First-principles data

AlN<sub>3</sub>Sc<sub>2</sub> (space group C2/m) was studied in PBE, where its transverse speed of sound in a polycrystal equals 6.108 km/s and its elastic Debye temperature equals 913.2 K.
Mn (space group Fmmm) (at 5 GPa) was studied in PBEsol, where its density of states within about 0.4 eV of the Fermi level equals 1.700 states/eV per atom and its largest spin moment on one atom equals 1.321 μB. Experimentally, Mn (γ) at ambient pressure has an ordered moment of 2.3 μB (for Mn, antiferromagnetic state).
trigonal SnHfTe4 (space group P-3m1, trigonal) was studied in PBE+D3(BJ), where its bulk modulus equals 31 GPa.
Within PBE, Ge<sub>3</sub>N<sub>8</sub>Zr<sub>3</sub> (space group R3) is found to have a formation energy of -0.56 eV per atom.